First-principles data

[r2SCAN+rVV10] 4H-SiC(0001) surface with each topmost Si atom terminated by one OH group, band of the Si-O stretch of OH bonded to Si (3 modes per cell) at the reacting site before the step O-H* + SiMe3(NMe2) → O-SiMe3* + HNMe2, 1.0 nm² per periodic cell (remark: an idealized termination): mean length of the stretching bonds = 1.654 Å, Cartesian force constant between the bond's two atoms (along the bond) = 23.5 eV/Å²
[rev-vdW-DF2] hydroxylated monoclinic ZrO2(-111), with 4.5 bridging OH per nm², band of the Zr-O stretch of OH bonded to Zr (one mode per cell) at the reacting site after the step O-HfCl3* + H2O → O-HfCl2(OH)* + HCl (earlier: HfCl4 binds at O-H and loses Cl as HCl), 1.3 nm² cell (remark: the product may have lower forms): mean length of the stretching bonds = 2.088 Å